Calculations on glassy Al₀.₅₂Hf₀.₃₂Si₀.₁₆O₁.₄₉₁N₀.₁₆₆ with r2SCAN+rVV10 (remark: a learned potential made the glass) yield a vibrational specific heat (harmonic, T = 100 K) of 0.151 J g⁻¹ K⁻¹, a vibrational specific heat (harmonic, T = 150 K) of 0.243 J g⁻¹ K⁻¹, a vibrational specific heat (harmonic, T = 200 K) of 0.323 J g⁻¹ K⁻¹, a vibrational specific heat (harmonic, T = 250 K) of 0.387 J g⁻¹ K⁻¹, a vibrational specific heat (harmonic, T = 300 K) of 0.437 J g⁻¹ K⁻¹ and a vibrational specific heat (harmonic, T = 400 K) of 0.506 J g⁻¹ K⁻¹.

Calculations on amorphous Ni40W30B20P10 with r²SCAN (remark: a learned potential made the glass; this method failed its lab check) yield a total thermal conductivity (T = 600 K) of 8.58 W/m-K.

Calculations on glassy 58.8ZrO₂–17.6Bi₂O₃–23.5PbO (mol%) with r2SCAN+rVV10 (remark: a learned potential made the glass) yield an electronic dielectric constant of 4.72 and a static relative permittivity of 25.0.

Calculations on glassy In₁₉Te₈₁ with r2SCAN+rVV10 (remark: a learned potential made the glass) yield a vibrational specific heat (harmonic, T = 500 K) of 0.198 J g⁻¹ K⁻¹ and a vibrational specific heat (harmonic, T = 600 K) of 0.198 J g⁻¹ K⁻¹.